Computed values

Calculations on beta-Si3N4 (uniaxial strain ∥ [1-100]: -1%) with CHGNet 0.3.0 (machine-learned potential) yield a strain energy of 0.755 meV/atom and a uniaxial stress (tension positive) of -2.221 GPa.

With GFN1-xTB (tight binding), we obtain for ordered Sn0.4Ge0.6 (space group Cm, monoclinic) ((001) biaxial strain, ε = +2.25%) a strain energy of 8.167 meV/atom and a half-trace of the in-plane stress tensor (compression negative) of 2.062 GPa.

Calculations on BiCoS3 (space group P4mm, tetragonal) (uniaxial strain ∥ [001]: -1%) with GGA-PBEsol (remark: doubtful) yield a strain energy of 0.109 meV/atom.

With DFT-LDA, we obtain for sinoite (Si2N2O) ((001) biaxial strain, ε = +1%) a strain energy of 2.551 meV/atom and a half-trace of the in-plane stress tensor (compression negative) of 3.511 GPa.